Calculated properties

TiNb3Re4C2 (P4mm) (no spin) was studied in r²SCAN, where its shear elastic modulus equals 158 GPa and its elastic modulus (E) equals 401 GPa.
triclinic CoFeF6 (P-1) was studied in r2SCAN+U, where its largest atomic magnetic moment equals 4.06 μ_B, its magnetization equals 0.12 T and its FM stabilisation energy against the most favourable competing order equals -139 meV per magnetic atom.
Within r²SCAN, LaRuCuGa3 (P-6m2) is found to have a D_calc of 8.05 g/cm³, an energy relative to the most stable decomposition products of 102 meV per atom, a cohesive energy of 4.20 eV/atom and a density of states at the Fermi energy of 0.87 per eV per atom.
tetragonal RbYW2O8 (P4/nnc) was studied in HSE06, where its net spin moment equals 0.00 Bohr magnetons per atom.